DFT results

Formula & Symmetry & Theory & Result & experiment \\
\hline
MnBr$_2$ (manganous bromide) & No. 137 & r²SCAN+U+rVV10 & ΔE$_f$ -1.2 eV atom⁻¹ & MnBr2 (hexagonal, P-3m1): formation enthalpy -384.9 kJ/mol (298 K) \\
HgPdSe$_2$ & No. 12 & vdW-DF-cx & ΔE$_f$ -0.2 eV atom⁻¹ & - \\
NaLuBr4 & P2/c & r²SCAN+rVV10 & cell volume per atom 30 Å³/atom & - \\
PaMnSi$_2$ & No. 62 & r²SCAN & cell volume per atom 17 Å³/atom & - \\